Simulation summary

At the PBE level, the (001) surface of rock-salt MgSe (Fm-3m) (13.6 Å film) shows an electron affinity (EA) of 3.45 eV.

At the PBE level, the (110) face of chalcopyrite AgGaSe₂ (I4̄2d) (8.4 Å film) shows an electron affinity (EA) of 4.19 eV.

According to HSE06@PBE, the (010) face of ordered In₀.₂₅Ga₀.₅Al₀.₂₅P (Cm) (3.9 Å film) has an electron affinity (EA) of 3.46 eV.

According to LDA, the (100) surface of SnSi2Ge3 (I-4m2) (8.1 Å film, hydrogen-capped) has an electron affinity (EA) of 3.33 eV.

According to PBE, a (11-20) film of CsKBr2 (about 7 Å thick, with Rb for the outermost Cs) has an electron affinity (EA) of 1.77 eV.

At the PBEsol level, the (110) surface of InN (F-43m) (7.1 Å film) shows an electron affinity (EA) of 4.69 eV. In experiments on InN (P63mc), the electron affinity is 5.8 eV (approximate value).

According to PBE, the (010) surface of fergusonite YNbO4 (C2/c) (10.9 Å film) has an electron affinity (EA) of 3.44 eV.

According to PBEsol, the (111) face of antifluorite K₂S (17.0 Å film) has an electron affinity (EA) of 1.08 eV.